Crystal; Space group; System; Theory; Remark; Result
SnTi3; Pm-3m; +2.4% (110) biaxial strain; DFT-LDA; -; "D(E) averaged from about 0.2 eV below to about 0.2 eV above EF 1.490 states/eV per atom; Fermi-surface average of vF 1.863 10⁵ m/s; ΔE vs. the undeformed cell 14.39 meV/atom; mean in-plane stress (negative in compression) 5.407 GPa"
Pd2ZrAg; P63/mmc; -; PET-OMAD-S (machine-learned potential); without LO-TO splitting; ω_max(Γ) 219 1/cm